ScPb$_{2}$SbO$_{6}$ (Imm2), ε$_{biax}$ = -2.4% in the (100) plane, all other strains zero / PET-MAD-S 1.6 (machine-learned potential) / energy relative to the unstrained cell: 15.47 meV/atom / mean in-plane stress, positive in tension: -8.189 GPa